First-principles data

trigonal HgZn₂S₂Te (space group P3m1) by HSE06 => theoretical direct band gap 0.792 eV